Q: What does TPSS give for Fe$_{6}$Ge$_{6}$Zr [P6/mmm, hexagonal]?
A: The net moment is 0.81 μB/atom.

Q: What does GGA-PBE give for the (11-20) surface of Sc2CSe [R3m] (7.6 Å film)?
A: The mean distance to the nearest neighbour is 2.206 Å, the distance between the film's outermost nuclei is 6.605 Å and the shortest distance between two atoms is 1.987 Å.

Task: estimate the SCAN result for a MgO$_{4}$W(110) slab [I4$_{1}$/amd, tetragonal] (7.1 Å thin film).
Answer: ionization energy 7.55 eV

Q: What does GGA-PBEsol give for GeRu$_{2}$Zn [P4/mmm, tetragonal]?
A: The volume is 13.3 Å³/atom.

Task: estimate the r2SCAN+rVV10 result for a sheet of Ge2BiSb3Te8 [Cm] (1 layer) (remark: doubtful: it includes the strain energy of another functional's geometry).
Answer: energy of formation -0.07 eV/atom

Q: What does MACE-MPA-0 (machine-learned potential) give for Al$_{3}$GaO$_{6}$ [R$\bar{3}$, rhombohedral]?
A: The energy of formation is -2.87 eV/atom.

Q: What does PBE+D3 give for a 4H-CSi(10$\bar{1}$0) slab [P6$_{3}$mc, hexagonal] (film thickness: 8.0 Å, termination: H)?
A: The ionization energy is 5.07 eV.

Q: What does GGA-PBE give for LaY2 [P-6m2]?
A: The density of states within about 0.4 eV of the Fermi level is 1.737 states/eV per atom.

Q: What does HSE give for NaH4AsO5 [P21/m]?
A: The calculated band gap is 5.93 eV.

Q: What does RPBE give for Cd$_{3}$CoSe$_{4}$ [Amm2, orthorhombic]?
A: The net moment is 0.38 μB/atom.

Q: What does r²SCAN give for a CuLaOSb(100) slab [P4/nmm, tetragonal] (6.1 Å thin film)?
A: The density of states within about 0.2 eV of the Fermi level is 0.102 states/eV per atom.

Task: estimate the DFT-LDA result for Pb substituting for Sn in MnCoSn2 [Fm-3m] (25% Pb) (remark: not the ground state).
Answer: density of states within about 0.4 eV of the Fermi level 1.160 states/eV per atom, spin polarisation near the Fermi level -39.86 %, net spin moment of the cell 5.672 μB and largest spin moment on one atom 2.375 μB